{"formula": "SiO2(101) (α-cristobalite, 4.9 single silanols/nm²)", "case": "band of the O-H stretch of weakly hydrogen-bonded OH bonded to Si (the highest in wavenumber of 3 such; one mode per cell) at the reacting site after the step O-H* + HfI4 → O-HfI3* + HI, 1.6 nm² cell", "xc": "r²SCAN+rVV10", "remark": "such values missed their lab check in r2SCAN+rVV10; the product may have lower forms", "ν̃_harm [cm⁻¹]": 3782, "harmonic band position after H → D exchange [cm⁻¹]": 2755}